First-principles data

4H-silicon carbide, As_Si center, 4H structure, k site of the Si sublattice, defect charge +1, 1e20 defects per cm³, phonon-carrier scattering excluded, isotropic average
functional: HSE06 (partly with r2SCAN force constants) + T-matrix and Boltzmann transport
remark: the same calculation in r2SCAN missed its lab check on dopants that give free carriers; the defect's scattering is probably a little low
relative lowering of the 300 K lattice thermal conductivity: 48 %
Δ(1/κ) at room temperature: 2.0 m K/kW